Within mTASK, Cu1 Ga1 Si1 Te4 in I-4 is found to have an electron band mass of 0.43 m0.
Within BLYP+D3(BJ), ordered Cd0.5Zn0.5Te in Pna21 (uniaxial strain ∥ [001]: -2.4%) is found to have an electron band mass of 0.07 m0.
Within r2SCAN meta-GGA, Cd1 Ge1 O3 in R-3c (at the lattice parameters of ZnGeO3) is found to have an electron band mass of 0.24 m0.
Within DFT-LDA, Al1 Cd2 Cu1 Te4 in I-42m is found to have an electron band mass of 0.07 m0.
Within LDA+U, O5 P1 Rb1 Ti1 in Pna21 (under 5 GPa pressure) (remark: doubtful) is found to have an electron band mass of 2.13 m0.
Within rev-vdW-DF2, Sn2ZnCdTe4 in P3m1 (+2% biaxial strain in the (0001) plane, other dimensions held) (remark: doubtful: the gap is so narrow that the bands may be inverted) is found to have an electron band mass of 0.31 m0.
C8H4N2 in P21/c was studied in rVV10, where its electron band mass equals 2.38 m0.
As2 Ba2 Cd1 in Ibam (at the lattice parameters of Ba2MgAs2) was studied in MS0, where its electron band mass equals 0.59 m0.
Within mTASK, Au1 Ga1 Se2 in Ibam is found to have an electron band mass of 0.22 m0.
C4H8N10O8 in P-1 (+1.6% (010) biaxial strain) was studied in r2SCAN+rVV10 (remark: doubtful), where its electron band mass equals 4.24 m0.
Mg2GeO4 in Fd-3m (at 2.5 GPa) was studied in r2SCAN meta-GGA, where its electron band mass equals 0.35 m0.
Within HSE06 hybrid DFT, AgAu3Al4O8 in R-3m is found to have an electron band mass of 0.66 m0.
Within TASK, Pb2Cd2S3Se in Pmm2 is found to have an electron band mass of 0.40 m0.
Within DFT-LDA, Cd3Zn2STe4 in Cm (at 2 GPa) is found to have an electron band mass of 0.07 m0.
Within r2SCAN+rVV10, SO3 in P-421c (at 1 GPa) is found to have an electron band mass of 0.74 m0.
Al1 O6 Y3 in R3 (under 9 GPa pressure) was studied in r2SCAN meta-GGA, where its electron band mass equals 0.72 m0.
ordered GaSe0.75S0.25 in Cm (shear strain of +0.75% between the [010] and [100] directions) was studied in rev-vdW-DF2, where its electron band mass equals 0.12 m0.
Ba3 C3 N3 Rh1 in P63/m was studied in r2SCAN meta-GGA, where its electron band mass equals 0.71 m0.
Within r2SCAN-L, Ag1 Cl4 Li3 in R3m is found to have an electron band mass of 0.78 m0.
Within r2SCAN meta-GGA, H5 Rb4 Tl1 in R-3m is found to have an electron band mass of 0.74 m0.
Within GGA-PBEsol, ordered Ge1.5Si1.5N4 in R3 is found to have an electron band mass of 0.36 m0.
H2 K1 O3 P1 Se1 in Cm was studied in r2SCAN meta-GGA, where its electron band mass equals 0.44 m0.
Within rev-vdW-DF2, Cd1 Cl2 S1 Sr1 in P2/m is found to have an electron band mass of 0.24 m0.
Within DFT-LDA, Na2BeGeAs2 in P3m1 is found to have an electron band mass of 0.32 m0.